Task: estimate the r2SCAN with HSE06 band edges result for Se on O's site in monoclinic ZrO2 (P21/c) (site 4e at 0.43 0.17 0.66) (remark: further charges may be stable).
Answer: (2+/4+) transition level above the valence band 1.64 eV, (2+/4+) transition level below the conduction band 3.57 eV, (0/2+) transition level above the valence band 2.27 eV, (0/2+) transition level below the conduction band 2.94 eV, (2-/0) transition level above the valence band 5.17 eV and (2-/0) transition level below the conduction band 0.04 eV

Task: estimate the r²SCAN result for the (10-11) face of D019 WCo3 (No. 194) (terminated by WCo over 2 Co).
Answer: sphere-integrated magnetic moment of the topmost cobalt atoms 1.57 μB

Task: estimate the r²SCAN result for a random alloy of Co0.5Rh1.5MnAl (Fm-3m).
Answer: mean atomic volume 13.1 Å^3/atom

Q: What does HSE give for S on the Cd site in ordered CdSe0.5S0.5 (No. 156) (Wyckoff site 1b, x = 1/3, y = 2/3, z = 0.48)?
A: The (2-/-) double acceptor level above the valence band is 1.54 eV and the (2-/-) double acceptor level below the conduction band is 0.19 eV.